Calculated properties

| Crystal | Space group | Method | Remark | Static dielectric constant |
|---|---|---|---|---|
| In2AlP2As | P3m1 | GGA-PBEsol | doubtful | 14.0 |